We ran DFT-PBEsol on ordered Hf0.5Zr0.5O2 [Cmmm, No. 65] and found that its static k value is 30.3. As measured, Hf0.5Zr0.5O2 (alloy, Pca21) has a static permittivity of 36 (10 nm film, 1 kHz, zero bias, oxygen-rich (10 s ozone dose), ferroelectric, small-signal capacitance).

When K2As2SnS6 [P-3, No. 147] is calculated with DFT-PBEsol, the static k value is 12.1.

When ordered Cd0.25Mg0.25Zn0.5Se [P-42m, No. 111] (+1.6% (110) biaxial strain) is calculated with DFT-PBE (remark: doubtful), the static k value is 10.4.

When CaTiO3 [P4mm] (on the lattice of SrTiO3) is calculated with DFT (r2SCAN) (remark: doubtful: two programs disagree under PBEsol), the static k value is 324.3. In experiments on unstrained CaTiO3 (Pnma), the static permittivity is 167.7 (298 K, at 1 kHz).

We ran DFT-PBEsol on ordered Mg0.5Zn0.5O [P3m1, No. 156] (under an applied pressure of 8 GPa) and found that its static k value is 7.0.

When ordered Mg0.875Zn0.125O [P2/m, No. 10] is calculated with DFT-PBE, the static k value is 12.2.

We ran DFT-PBE on HgSrPI [Pmm2, No. 25] (remark: doubtful) and found that its static k value is 13.5.

When ScAlO3 [C2/m] (+1.6% biaxial strain in the (001) plane) is calculated with DFT-PBEsol, the static k value is 12.5.

We ran DFT-PBEsol on LuCsS2 [R-3m, No. 166] and found that its static k value is 13.0.

When Tl3Br2I [P-6m2] (+0.5% uniaxial strain along [0001]) is calculated with DFT-PBEsol, the static k value is 17.7.

We ran DFT-PBEsol on AlN [Fm-3m] (-2% biaxial strain in the (111) plane) and found that its static k value is 16.0. In the lab, unstrained AlN (P63mc) shows a static permittivity of 9 (approximate).

We ran DFT-PBEsol on wurtzite aluminium antimonide (+1% (11-20) biaxial strain, out-of-plane dimension fixed) (remark: doubtful) and found that its static k value is 13.2. Experimentally, unstrained AlSb (zincblende, F-43m) has a static permittivity of 11.